DFT results

PBE0-1/3 gives SrMgS2O8 [No. 148] a calculated largest Eg near the Fermi energy of 9.762 eV and a calculated highest occupied to lowest unoccupied eigenvalue gap of 9.762 eV.
HSE06 hybrid DFT gives the (11-20) surface of Ti4C2GeSn [P-6m2] (4.7 Å film) (remark: doubtful: it includes the strain energy of another functional's geometry) an E_surf of 2.3 J/m2.
DFT (PBEsol) predicts that Ca3Pd2In3Ge(10-10) [No. 189] (19.7 Å film) has an E_surf of 0.9 J/m2.
r2SCAN meta-GGA predicts that the point defect Cu_Hg in MgHgZn2S4 [No. 121] (1 in 4) has a substitution energy E_sub of 0.6 eV.
r2SCAN meta-GGA gives a neutral C vacancy (site 1 of 6) in TiTa4NbC6 [P3m1] (48-atom cell) an avg. 1NN radial relaxation around the defect (+ outward, − inward) of 0.075 Å and a maximum host-atom displacement Δr_max of 0.088 Å.
DFT (PBEsol) gives FePt3Ga(001) [No. 15] (4.4 Å film) a magnetic moment per atom of 0.8 Bohr magnetons per atom.
DFT (PBEsol) gives CoCu2Al(11-20) [No. 160] (3.9 Å film) a near-Fermi-level density of states (DOS, window half-width ≈ 0.2 eV) of 0.829 states/eV per atom, a spin polarization near the Fermi level of -31.12 % and a largest local spin magnetic moment μ_spin of 1.578 Bohr magnetons.
HSE06 hybrid DFT gives Ti2Rh6B [No. 225] a near-Fermi-level density of states (DOS, window half-width ≈ 0.2 eV) of 0.442 states/eV per atom.
r2SCAN meta-GGA predicts that a neutral N interstitial in Ba2Sr2Pd [P4/mmm] (30-atom cell) has a near-Fermi-level density of states (DOS, window half-width ≈ 0.4 eV) of 0.745 states/eV per atom.
rev-vdW-DF2 predicts that WMoSe2Te2 [No. 156] has a calculated largest Eg near the Fermi energy of 0.225 eV and a calculated highest occupied to lowest unoccupied eigenvalue gap of 0.225 eV.
r2SCAN meta-GGA predicts that WCo2Ni [No. 119] has a near-Fermi-level density of states (DOS, window half-width ≈ 0.4 eV) of 0.728 states/eV per atom, a spin polarization near the Fermi level of -7.66 % and a largest local spin magnetic moment μ_spin of 1.482 Bohr magnetons.
PBEsol+D3 predicts that a neutral Zn vacancy (site 1 of 2) in Cd2HgZn2S5 [Cm] (30-atom cell, from the pure elements) (remark: doubtful: it includes the strain energy of another functional's geometry) has an E_form of 4.1 eV.
DFT (PBEsol) gives Sn3Mg2Se2Te3 [No. 71] (remark: doubtful: the gap is so narrow that the bands may be inverted) a reciprocal of the direction-averaged inverse hole effective mass of 0.146 m_e.
DFT-LDA predicts that a freestanding sheet of NbO2I [No. 62] (2 layers) has a cleaving energy of 0.2 J/m2.
PET-OMat-S (machine-learned potential) gives CsVAs2S7 [No. 5] an average volume per atom of 29 Å³/atom.
r2SCAN meta-GGA gives Ca2AgIn [No. 225] a near-Fermi-level density of states (DOS, window half-width ≈ 0.4 eV) of 0.592 states/eV per atom.